Calculated properties

Formula	Case	Method	Remark	Adsorption energy (negative if bound) [eV]
MgCp2 adsorbed on bare α-quartz SiO2(0001), closed by siloxane bridges	adsorbed without dissociation, 0.70/nm²	HSE06-D3//r2SCAN+rVV10	not checked against measurements	-0.56